- N-transfer step from adsorbed HCN to the Ru(0001) surface, HCN* → CH* + N*: r2SCAN+rVV10//rev-vdW-DF2 (remark: the same calculation in rev-vdW-DF2 missed its lab check) activation barrier relative to the adsorbed reactant 0.68 eV, Ea,app (from the gas-phase reactant) -1.62 eV
- the reaction CH3CCC(CH3)O* → CH3CCCCH3* + O* on Al-terminated RuAl(100): optB88-vdW//rev-vdW-DF2 (remark: not checked against measurements) ΔE of reaction with adsorbates at infinite separation -0.36 eV
- gas-phase ion-pair formation e⁻ + BH(NMe3) → B(NMe3)⁺ + H⁻ + e⁻: ωB97M-V//ωB97X-D3(BJ) (remark: not checked against measurements; a ground state's spin is unsure) minimum energy thermochemically required for the reaction at 0 K 7.98 eV
- CHCHCCCHO(ads) → CCCHO(ads) + C2H2(ads) on Mo(321): harmonic transition-state theory on r2SCAN+rVV10//rev-vdW-DF2 (remark: the same calculation in rev-vdW-DF2 missed its lab check on barriers) log₁₀ of the forward rate constant kf (s⁻¹) at 200 °C 7.8, log₁₀ of the forward rate constant kf (s⁻¹) at 300 °C 8.7, log₁₀ of the forward rate constant kf (s⁻¹) at 400 °C 9.4, lg(k_rev/s⁻¹) at 300 °C, site-normalised, unit coverages 1.0